lanthanum tantalum oxide (LaTaO4) (P2/c), lattice parameters set to YTaO4 values; PBE (remark: doubtful); hole conductivity effective mass (directional harmonic mean): 2.161 m_0
Ni-Be compound NiBe3 (Pm-3m); PET-OMat-S (machine-learned potential); mean atomic volume: 8.4 Å^3/atom
AlBNP (P-6m2), pressurized to 1 GPa; PBE+D3(BJ); a-axis length: 3.155 Å; lattice constant c: 6.685 Å; ρ: 2.386 g/cc; mean NN distance: 1.821 Å; distance from aluminum to the closest atom in its first coordination shell: 1.821 Å; distance from aluminum to the furthest atom in its first coordination sphere: 1.821 Å
SnGeO4 (Cmmm); PW91; calculated lowest direct band-gap energy E_dir: 0.998 eV
Au-In compound AuIn4 (Ccce), +1% (010) biaxial strain; r2SCAN (remark: doubtful); E_strain: 1.051 meV/atom
TiAlO3 (R32); PBEsol (remark: doubtful: the average over energy may be far from the value at the Fermi level itself, and can even change the other way); N(E) within ~0.2 eV of E_F: 0.408 states/eV per atom
rock-salt YSe (Fm-3m), (001) in-plane biaxial strain of +2.4%, no out-of-plane cell relaxation; MACE-MPA-0 (machine-learned potential) (remark: without LO-TO splitting); highest phonon wavenumber at q = 0 (without LO–TO splitting): 169 cm⁻¹
tin tungsten oxide (SnWO5) (Pmn21); PBE; a-axis length: 3.817 Å; b: 3.893 Å; lattice constant c: 13.66 Å; ρ: 6.259 g/cc; mean NN distance: 1.900 Å; distance from oxygen to the closest atom in its first coordination shell: 1.788 Å
strontium cerium aluminum oxide (SrCeAlO4) (I4mm); LDA+U; maximum atom-resolved spin moment: 0.956 Bohr magnetons
AgAl3 (Cmmm); r2SCAN; N(E) within ~0.2 eV of E_F: 0.329 states/eV per atom; mean magnitude of the group velocity on the Fermi surface: 10.82 10⁵ m/s
yttrium indium nitride (Y3In5N8) (Cmm2), -1.2% (001) biaxial strain; LDA (remark: doubtful); hole conductivity effective mass (directional harmonic mean): 0.509 m_0
AlB2P3 (R32); PBE+D3; N(E) within ~0.4 eV of E_F: 0.313 states/eV per atom
Au-Ni-Ag compound Au2NiAg (F-43m); r2SCAN (remark: doubtful); N(E) within ~0.2 eV of E_F: 0.475 states/eV per atom
AsSbSeTe2 (Imm2); PBEsol; formation energy from the elements: 0.03 eV atom⁻¹
Nb-Mn-Co-Al compound NbMnCoAl (F-43m), -0.5% (001) biaxial strain; PBEsol0 (remark: doubtful: the step to a band edge, which was taken from another method's bands, may not hold here); calculated lowest direct band-gap energy E_dir: 1.917 eV
Zn5Se2Te3 (Cm); MACE-MPA-0+D3(BJ) (machine-learned potential); lowest optical phonon frequency at Γ (imaginary shown as negative): 44.92 cm⁻¹